| Formula | Space group | Theory | Remark | Enthalpy of formation [eV/atom] |
|---|---|---|---|---|
| Mg<sub>3</sub>Pd<sub>6</sub>Ag<sub>2</sub>Au | C2/m | r²SCAN+D3(BJ) | - | -0.49 |
| W<sub>3</sub>N<sub>2</sub> | R-3m | HSE06 hybrid DFT | - | -0.17 |
| Na<sub>2</sub>LiRhH<sub>6</sub> | Fm-3m | PET-OMAD-S (machine-learned potential) | - | -0.39 |
| AgGa2Ge | P4/mmm | GGA-PBEsol | - | 0.10 |
| ZrMoP | P-62m | r2SCAN meta-GGA | - | -1.08 |
| Ga3BP4 | R3m | GGA-PBEsol | - | -0.24 |
| TaRu2Ag | I-4m2 | r2SCAN meta-GGA | - | 0.17 |
| Na<sub>2</sub>H<sub>2</sub>S | C2/c | r²SCAN+D3(BJ) | doubtful: it includes the strain energy of another functional's geometry | -0.78 |